Simulation summary

Q: What does PBEsol ΔSCF on r²SCAN+rVV10 geometries give for a surface Ir atom (bonded to 9 Ir, and to N and Ti of the adsorbate; 0.2 Å above the adsorbate-free surface's top heavy atom) beside intact adsorbed Ti(NMe2)4 on bare Ir(111) (coverage 0.98 per nm²) (remark: its lab check passed, but had no case like this)?
A: The Ir 4f7/2 XPS peak position on a Fermi-referenced binding-energy scale calibrated with one measured line is 60.66 eV and the ΔE$_B$(Ir 4f7/2) relative to the substrate line is -0.14 eV.